TlSe-type InGaTe2 by B3PW91 (remark: doubtful) -> calculated electronic band gap 0.73 eV
Sr2LuBiO6 (C2/m), neutral Sr interstitial, 30-atom cell by r²SCAN -> calculated largest Eg near the Fermi energy 1.094 eV, calculated ε(lowest unoccupied) − ε(highest occupied) 1.089 eV